DFT results

## V_O filled by one H in amorphous InGaZnO4 (cooling rate = 3 K/ps), averaged over sites
HISS results
remark: a learned potential made the glass; not checked against measurements
vacancy-filling energy per H relative to H2 gas, with charge 0 empty and +1 filled and the Fermi energy at the conduction-band minimum (negative if favorable): -0.16 eV
vacancy-filling energy per H relative to H2 gas, with charge +2 empty and +1 filled and the Fermi energy at the conduction-band minimum (negative if favorable): -1.15 eV